Calculated properties

compound  symmetry  case  theory  remark  result
Ni(CH3N(CH3)CH2C(CH3)O)(dmap) adsorbed on Al-terminated NiAl(100)  -  dmap: 1-dimethylamino-2-propoxide  rev-vdW-DF2  close to its periodic image, so may depend on the cell's size  d_min(Ni–Al), adsorbate Ni to surface Al 2.31 Å; shortest Ni-Ni bond length at the adsorbate/surface interface 2.67 Å; d_min(O–Al), adsorbate O to surface Al 1.79 Å; d_min(N–Al), adsorbate N to surface Al 2.24 Å; d_min(C–Al), adsorbate C to surface Al 2.15 Å; longest C–C bond in the adsorbed species 1.56 Å
Ge(110), with one H on each top Ge atom  -  etch step (*Ge)(*GeH)2Ge(OH) + H2O(g) → (*Ge)(*GeH)Ge(OH)2 + *GeH2 (H2O breaking the Ge-Ge chain bond), 1.36 nm² cell  rev-vdW-DF2//r²SCAN+rVV10  r2SCAN+rVV10 missed its lab check on barriers  E_a (from the adsorbed state) 2.05 eV; E(TS) − E(separated reactants) 1.70 eV; ΔE‡_rev 0.78 eV
formation of Ti5Si3(s) + 18 SiH2Cl2(g) + 11 H2(g) + 5 CH4(g) from 5 Ti(CH3)Cl3(g) + 21 SiH3Cl(g)  -  -  optB88-vdW//rev-vdW-DF2  this method missed its lab check, putting depositions too far uphill  reaction energy from total electronic energies -3.52 eV; Gibbs free energy of reaction at 200 °C and 1 bar partial pressure of each gas -6.42 eV; Gibbs free energy of reaction at 300 °C and 1 bar partial pressure of each gas -7.07 eV; Gibbs free energy of reaction at 400 °C and 1 bar partial pressure of each gas -7.71 eV
single aluminum vacancy near the interface of fully strained Al0.25Ga0.75N on (0001)-oriented GaN  -  1.6 Å into Al0.25Ga0.75N from interface 1, Ga-face (0001) GaN against Al0.25Ga0.75N, site bonded to 4 N  TASK  one site in one model; one charge is only metastable; the defect moves or rebonds away from this site; a broken-symmetry spin state; the same calculation in HSE06 missed its lab check  defect transition level (+2/+1) above E_V of GaN -0.29 eV
amorphous In-Zn oxide (In:Zn = 2:1)  -  O atom (bonded to 1 In and 2 Zn; to 1 In and 3 Zn without the defect; 3.54 Å from the defect) at an O vacancy holding one H (charge +1; as H on metal; the missing O was bonded to 2 In and 1 Zn; nearest metals Zn at 1.8 Å, In at 2.1 Å, In at 2.6 Å, In at 3.7 Å and Zn at 3.8 Å)  HSE06 on r²SCAN geometries  such values missed their lab check; a learned potential made the glass; includes a lasting rearrangement of the glass  NQCC C_Q for ¹⁷O 2.31 MHz
amorphous TiSi2O6  -  one N2 molecule, at one cell's bottleneck, in a ring of 2 Ti, 4 Si and 6 O atoms, centred 1.89 Å from the nearest atom of the undisturbed glass, closest contact N to O 2.52 Å, at the transition state  r²SCAN+rVV10  a learned potential made the glass  harmonic vibrational frequency of the guest's highest mode with the glass atoms frozen 2470 cm-1; 2nd highest guest harmonic frequency in the frozen-host approximation 320 cm-1; guest harm. vib. freq. (3rd highest, glass fixed) 280 cm-1; 4th highest harmonic frequency of the guest (host atoms fixed) 220 cm-1; 5th highest harmonic frequency of the guest (host atoms fixed) 170 cm-1
tetragonal SrTiO3  -  Al_Ti–H_i pair, charge +1, spin 1/2, about C1 symmetry, nucleus: Sr with 1 H at 2.44 Å and 11 O at 2.54 to 2.87 Å, 2.85 Å from the atom with the most spin  r²SCAN on HSE06 geometries  some of the distortion may be the host's own; the isotropic part lacks core polarization  isotropic HFC of ⁸⁷Sr 5.04 MHz; ⁸⁷Sr anisotropic hyperfine coupling b (A∥ = a + 2b) 0.29 MHz
rutile TiO2  P42/mnm, #136  point defect Mo_Ti, charge +1, spin 1/2, about Cs symmetry, nucleus: O with 2 Ti at 1.95 to 2.01 Å and 1 Mo at 1.98 Å, 1.98 Å from the atom with the most spin, mean of 2 alike  r²SCAN on HSE06 geometries  its structure isn't quite that of the measured centre; in a test radical the isotropic part was over 25% off the all-electron value  ¹⁷O isotropic hyperfine coupling constant -1.86 MHz; ¹⁷O dipolar hyperfine coupling T (A∥ = a_iso + 2T) -6.11 MHz
baddeleyite-type HfO2  -  F_O–Sn_Hf pair, net charge 0, electron spin 1/2, host O site with 3 bonds to Hf averaging 2.08 Å, symmetry close to C1  PBEsol on HSE06 geometries  this charge is never the stable one  total net spin on fluorine atoms 0.05 electrons; total net spin on hafnium atoms 0.09 electrons; total net spin on oxygen atoms 0.49 electrons; total net spin on tin atoms 0.37 electrons
amorphous In-Ga-Zn-O (In:Ga:Zn = 2:1:3)  -  O atom (bonded to 4 Zn at 1.99 to 2.03 Å), pristine structure from quench run 6  LAK on r²SCAN geometries  such values missed their lab check; a learned potential made the glass  NQCC C_Q for ¹⁷O -2.83 MHz
hydrogen-terminated 4H-SiC(0001) with one Si-H bond per top-layer Si atom  -  etch step (*C)3Si• + C2F6(g) → (*C)3SiF + CF3(CF2)(g) (the dangling bond taking F from C2F6), 0.98 nm² slab model  transition-state theory on rev-vdW-DF2//r²SCAN+rVV10  r2SCAN+rVV10 missed its lab check on barriers; on the hexagonally stacked one of this polytype's two terraces; semilocal DFT tends to lower or remove radicals' barriers  log10 reaction rate (s⁻¹ per free site, from gas, 1 Torr, 25 °C) -7.4; log10 reaction rate (s⁻¹ per free site, from gas, 1 Torr, 250 °C) -3.3; log10 reaction rate (s⁻¹ per free site, from gas, 1 Torr, 600 °C) -0.9; log10(k/s⁻¹) for barrier crossing from the adsorbed state at 25 °C 1.2; log10(k/s⁻¹) for barrier crossing from the adsorbed state at 250 °C 6.1
C  Fd-3m  W on C's site, charge -1, spin 1/2, about D2d symmetry, nucleus: C with 4 C at 1.52 to 1.54 Å, 5.06 Å from the atom with the most spin, mean of 4 alike  DD-PBE0 on HSE06 geometries  -  isotropic ¹³C hyperfine coupling constant 3.58 MHz; ¹³C anisotropic hyperfine parameter b (A∥ = a + 2b) 0.15 MHz; net spin within the atom's Voronoi cell 0.002 electrons
Se_S + V_S (same atomic plane) in a free-standing 2H-WS2 ML  -  -  dielectric-dependent range-separated hybrid r²SCAN  -  equilibrium charge state at midgap 0.00 e; maximum stable charge state 0.00 e; most negative thermodynamically stable charge -1 e
rutile SnO2  P42/mnm  F on O's site next to Zn on Sn's site, charge 0, spin 1/2, about Cs symmetry, nucleus: Sn with 6 O at 2.01 to 2.08 Å, 4.71 Å from the atom with the most spin  r²SCAN on HSE06 geometries  the isotropic part lacks core polarization  isotropic component of the tin-119 hyperfine tensor 20.5 MHz; ¹¹⁹Sn dipolar hyperfine coupling T (A∥ = a_iso + 2T) 0.39 MHz
amorphous In-Ga-Zn-O (In:Ga:Zn = 2:3:1)  -  In atom (bonded to 5 O and 2 H; to 6 O without the defect; 2.10 Å from the defect) at an O vacancy holding two H (charge 0; as two H on metals; the missing O was bonded to 1 In and 2 Ga; nearest metals Ga at 1.8 Å, In at 2.2 Å, Ga at 2.4 Å, Ga at 3.4 Å and Ga at 3.8 Å)  DFT-r2SCAN  not checked against measurements; a learned potential made the glass; with the core hole its sign may differ  In 1s XPS binding energy shift (initial-state approximation) referenced to the mean of all In sites in the defect-free film 0.44 eV; initial-state contribution to the In 1s binding energy shift, referenced to the same atom with no defect present 0.29 eV
wurtzite GaN  -  In_Ga–Vac_Ga pair, charge -1, spin 1, about Cs symmetry, nucleus: In with 4 N at 2.04 to 2.19 Å, part of the defect, 4.57 Å from the atom with the most spin  DFT-HSE06  the isotropic part lacks core polarization  A(¹¹⁵In) principal value (smallest in magnitude) -15.9 MHz; A(¹¹⁵In) principal value (second largest in magnitude) -18.7 MHz; largest-magnitude principal value of the ¹¹⁵In hyperfine tensor -18.9 MHz